DFT results

Compound & Symmetry & Case & Theory & Change in net magnetic moment per vacancy [Bohr magnetons] \\
\hline
CuAu-type AgInS$_{2}$ & - & neutral Ag vacancy defect & r2SCAN+rVV10 & 0.00 \\
NiV$_{2}$O$_{6}$ & C2/c & neutral O vacancy defect & r2SCAN+U & 0.00 \\
Ca$_{2}$Pt$_{4}$GaGe$_{3}$ & P-4m2 & neutral Ca vacancy defect & r2SCAN & 0.00 \\
monoclinic LaVO$_{4}$ & - & neutral O vacancy defect & HSE06 & 2 \\
Ni$_{3}$TeO$_{6}$ & R3 & neutral Ni vacancy defect & r2SCAN+U & 0.00 \\
AgInTeSe & I2$_{1}$2$_{1}$2$_{1}$ & neutral Se vacancy defect & r2SCAN+rVV10 & 0.00 \\
Cd$_{2}$GeTe$_{4}$ & I-4 & neutral Te vacancy defect & r2SCAN+rVV10 & 0.00 \\
NaSbSe$_{2}$ & R-3m & neutral Sb vacancy defect & r2SCAN+rVV10 & 0.00 \\